solid Mn(C7H11)(CO)3 (C7H11 has SMILES C=C(C)[CH-]C(=C)C), molecular crystal, space group P21/m, 2 formula units per primitive cell by PBE0-D4//rev-vdW-DF2 (remark: the same calculation in rev-vdW-DF2 missed its lab check on differences between like compounds) -> sublimation energy at 0 K without ZPE 77.6 kJ mol⁻¹, ΔH_subl at T = 298 K 72.5 kJ mol⁻¹, D4 vdW part of the vibrationless sublimation energy 84.7 kJ mol⁻¹
breaking of the Si-O bond in a cluster model of SiO2, Si(OSiH3)(OH)2-OSiH3, on reaction with F⁻ in the aqueous phase, associative attack at 1 molar etchant, with 4 more water molecules included explicitly by PBE0-D3(BJ)/SMD//B3LYP-D4 (remark: this method missed its lab check) -> ΔG‡ at 25 °C (maximum rise in G from the reactants or any prior minimum) 60.7 kJ mol⁻¹, log10 of the Eyring rate constant per bond (s⁻¹) at 25 °C and 1 M etchant 2.2
the gas-phase oxygen transfer RhH(PF3)3 + N2O → RhH(O)(PF3)3 + N2 by ωB97M-V//ωB97X-D3(BJ) (remark: this method missed its lab check on activation energies; a far lower saddle may exist) -> enthalpy of activation at 298 K (singlet pathway, from separated reactants) 171.7 kJ mol⁻¹
ZB InP, magnesium–beryllium defect pair (Mg(In)–Be(In)), charge 0, Cs symmetry, local vibrational mode: the 6th highest of 11 found about its light atoms, mostly of atoms other than the defect's Be and Mg, in a phonon gap by r2SCAN (remark: the defect has a further local mode, which wasn't calculated; further local modes may be missing) -> kinetic energy fraction of the mode localized on a P neighbor at 2.21 Å from the defect Be 0.31, kinetic energy fraction of the mode localized on a P neighbor at 2.24 Å from the defect Be 0.23, fraction of the mode's kinetic energy on a P atom 2.19 Å from the defect's Be atom (larger fraction of 2 such atoms) 0.06, fraction of the mode's kinetic energy on a P atom 2.19 Å from the defect's Be atom (smaller fraction of 2 such atoms) 0.06